a film of trigonal Pr2O2S(01-11) on orthorhombic BaZnOS(010) was studied in r2SCAN+rVV10, where its separation work equals 0.59 J/m2, its shortest interatomic distance across the interface equals 2.89 Å and its interface dipole Δ equals -0.43 eV. R-3m Bi3Se4(0001) on C2/c Bi2Se3O10(110) was studied in r2SCAN+rVV10 with HSE06 band edges (remark: this method failed a lab check: a barrier's change between two metals on one substrate), where its p-type SBH equals 3.15 eV.